Calculated properties

| crystal | space group | case | method | remark | electron affinity (EA) [eV] |
|---|---|---|---|---|---|
| tetragonal ordered Mg0.2Cd0.4Hg0.4Se(1 0 0) | I-4m2 | thickness t = 6.5 Å | WC | - | 4.21 |
| In2TeSe | P-3m1 | sheet, 1 layer | rev-vdW-DF2 | doubtful | 4.46 |
| trigonal Pb6Se5Te(10-10) | P-3m1 | thickness t = 11.3 Å | rSCAN | - | 4.10 |
| orthorhombic ordered Rb0.5Li0.5Br(1 0 0) | Immm | thickness t = 6.4 Å | PBEsol+D3 | - | 2.04 |
| cubic RbK2P(1 1 0) | Fm-3m | thickness t = 8.4 Å | HSE06 | - | 2.21 |
| orthorhombic CaSn2Te3(1 0 0) | Immm | thickness t = 11.2 Å | LDA | - | 4.06 |
| trigonal ordered In0.5Al0.5As0.25Sb0.75(11-20) | P3m1 | thickness t = 11.0 Å | HSE06 | - | 3.71 |
| trigonal MgPb2SSe2(11-20) | P3m1 | thickness t = 6.1 Å | PBEsol | - | 3.93 |
| orthorhombic Hf2N2Se(1 0 0) | Immm | thickness t = 12.4 Å | r²SCAN+D3(BJ) | - | 3.12 |
| orthorhombic Rb2RhCo2S4(1 1 0) | Fmmm | thickness t = 7.4 Å | HSE06 | - | 3.76 |
| LaH2Cl | - | neutral missing H atom (6-fold site) in a sheet, 72-atom host supercell | r²SCAN+D3(BJ) | - | 3.96 |
| orthorhombic Al2SSe2(1 1 0) | Imm2 | thickness t = 10.8 Å | LDA | - | 4.23 |
| rhombohedral NiGaO3(1 1 0) | R-3 | thickness t = 8.0 Å | HSE06 | - | 7.16 |
| SnTiO3 | - | neutral missing Sn atom in a sheet, 30-atom host supercell | r2SCAN | doubtful | 3.54 |
| tetragonal BaMgO2(1 0 0) | P4/nmm | thickness t = 9.8 Å | HISS | - | 0.99 |
| orthorhombic Al3PAs2(0 1 0) | Imm2 | thickness t = 17.9 Å | WC | - | 4.39 |